First-principles data

Within DFT (PBE), the (11-20) rhombohedral SnMgN2 surface (R3m) (thickness t = 6.7 Å) (remark: doubtful: it includes the strain energy of another functional's geometry) is found to have a surface energy σ of 1.41 J/m2.
Within DFT-LDA, tetragonal Hf4CN2 (I4/mmm) is found to have a heat of formation of -1.52 eV/atom.
the (010) orthorhombic Ta2O5 surface (Cmmm) (thickness t = 19.7 Å) was studied in PBE+rVV10L, where its E_vac − E_VBM equals 5.62 eV.
Within DFT (PBEsol), the (010) surface of MgV2O6 (C2/m) (3.5 Å film) is found to have a mean distance to the closest neighbouring atom of 1.722 angstrom, a geometric slab thickness excluding atomic radii of 2.598 angstrom and a minimum nearest-neighbour distance of 1.659 angstrom.
the (100) tetragonal Al2InPAs2 surface (I-4m2) (thickness t = 10.1 Å) was studied in DFT-LDA, where its E_vac − E_VBM equals 5.32 eV.
the (010) orthorhombic PdTiSi2 surface (Pmn21) (thickness t = 5.7 Å) was studied in PBE+rVV10L, where its vacuum work function equals 4.61 eV.
Within r2SCAN meta-GGA, the (110) orthorhombic Al2VSc surface (Pmmm) (thickness t = 9.1 Å) is found to have a N(E) within ~0.2 eV of EF of 1.049 states/eV per atom.
monoclinic Mo3Ge2Si4 (C2/m) was studied in PET-OMat-S (machine-learned potential), where its Voigt–Reuss–Hill shear modulus equals 146.3 GPa, its isotropic Young's modulus in the Voigt–Reuss–Hill (VRH) scheme equals 346.9 GPa, its Poisson's ratio (Voigt–Reuss–Hill average) equals 0.185, its isotropic aggregate VP equals 7.298 km s⁻¹, its transverse acoustic velocity vT in polycrystalline form equals 4.536 km s⁻¹ and its ΘD (elastic) equals 615.5 K.
Within DFT (PBE), cubic SnZr3 (Fm-3m) is found to have a N(E) within ~0.4 eV of EF of 1.182 states/eV per atom.
orthorhombic Au2Ag3Eu (Cmmm) was studied in r2SCAN meta-GGA (remark: doubtful), where its N(E) within ~0.4 eV of EF equals 0.877 states/eV per atom and its spin polarisation near the Fermi level equals 57.10 %.
An atomically thin sheet of tetragonal GeO (P4/nmm) (1-layer slab) was studied in HSE06@PBE, where its E_vac − E_VBM equals 6.35 eV.
Within DFT (PBEsol), hafnium substituting for zirconium (Hf_Zr) in tetragonal Ti2ZrN3 (I4/mmm) (sublattice concentration 1/5) is found to have a lattice parameter along the a axis of 3.076 angstrom, a c lattice constant of 13.00 angstrom, an average distance from the dopant site to its 6 nearest neighbors of 2.164 angstrom and a relative variation of the volume per atom of -0.318 %.
Within DFT-LDA, the (010) orthorhombic Ti2N2O surface (Cmc21) (thickness t = 12.0 Å) is found to have an E_vac − E_VBM of 4.86 eV.
the (11-20) rhombohedral AgAu surface (R-3m) (thickness t = 8.8 Å) was studied in DFT (PBE), where its vacuum work function equals 4.58 eV.
Within SevenNet-l3i5 (machine-learned potential), the (010) orthorhombic WCrB2 surface (Amm2) (thickness t = 4.5 Å) is found to have a surface energy σ of 3.54 J/m2.
Within DFT (PBE), the (001) surface of MnS2 (Pa-3) (8.3 Å film) is found to have a N(E) within ~0.2 eV of EF of 0.531 states/eV per atom, a spin polarisation near the Fermi level of -69.77 % and a largest on-site spin moment of 2.940 μB.
A neutral oxygen vacancy (V_O) (3-fold site) in tetragonal NbK3O8 (I-42m) (pure-element reservoirs, 24-atom supercell) was studied in r²SCAN+D3(BJ), where its ΔEf equals -0.06 eV.
Within DFT (PBEsol), the (010) orthorhombic Al3CoRhRu surface (Amm2) (thickness t = 10.3 Å) is found to have a mean distance to the closest neighbouring atom of 2.498 angstrom, a geometric slab thickness excluding atomic radii of 8.433 angstrom and a minimum nearest-neighbour distance of 2.460 angstrom.
Within DFT-LDA, a (001) film of NbB (about 8 Å thick, with Ta for the outermost Nb) is found to have a vacuum work function of 3.72 eV.
Scandium substituting for calcium (Sc_Ca) in hexagonal CaFCl (P63/mmc) (sublattice concentration 1/8) was studied in DFT (PBEsol) (remark: doubtful: it includes the strain energy of another functional's geometry), where its substitutional energy equals 2.32 eV.
An atomically thin sheet of monoclinic Pt2SSe3 (P2/m) (2-layer) was studied in r²SCAN+D3(BJ), where its mean distance to the closest neighbouring atom equals 2.456 angstrom, its distance between the outermost atomic planes equals 8.248 angstrom and its mean layer spacing equals 5.396 angstrom.
the (010) orthorhombic NiCoB2 surface (Amm2) (thickness t = 8.6 Å) was studied in DFT (PBE), where its vacuum work function equals 4.88 eV.
A neutral Te interstitial in Mo4S3Te5 (Cm) (24-atom cell, from the pure elements) was studied in r²SCAN+rVV10, where its ΔEf equals 2.71 eV.
The (101) surface of NaGaSe2 (I4/mcm) (9.9 Å film) was studied in optB88-vdW, where its E_vac − E_VBM equals 5.37 eV.
Bi2Sb6SeS5Te6 (Pm) was studied in DFT-LDA, where its cell volume per atom equals 27.6 A^3/atom.
the (001) tetragonal Zr2HfN3 surface (I4/mmm) (thickness t = 6.9 Å) was studied in DFT-LDA (remark: doubtful: it includes the strain energy of another functional's geometry), where its surface energy σ equals 1.88 J/m2.
Within DFT (PBEsol), the (110) tetragonal PdFe2Ru surface (P4/mmm) (thickness t = 6.3 Å) (remark: not the ground state) is found to have a net spin moment of 1.85 μB/atom.
Within DFT (PBEsol), a neutral gallium vacancy (V_Ga) (site 3 of 3) in monoclinic AlGa3In2N6 (Cm) (pure-element reservoirs, 24-atom supercell) is found to have a ΔEf of 7.39 eV.
rhombohedral AlIn3O6 (R3) was studied in DFT (PBEsol), where its lattice parameter along the a axis equals 5.325 angstrom and its c lattice constant equals 14.04 angstrom.
RbKBa6 (P-6m2) was studied in DFT (PBEsol), where its isotropic aggregate VP equals 1.901 km s⁻¹, its transverse acoustic velocity vT in polycrystalline form equals 1.017 km s⁻¹ and its ΘD (elastic) equals 85.05 K.
A neutral tantalum-on-molybdenum antisite defect (Ta_Mo) in rhombohedral MoWTaN3 (R3) (pure-element reservoirs, 24-atom supercell) was studied in DFT (PBE), where its ΔEf equals -1.68 eV.
Within DFT (PBEsol), a neutral oxygen vacancy (V_O) (next to 2 Ge and 1 Ti) in tetragonal TiGeO4 (P-421m) (pure-element reservoirs, 24-atom supercell) (remark: doubtful: it includes the strain energy of another functional's geometry) is found to have a ΔEf of 4.00 eV.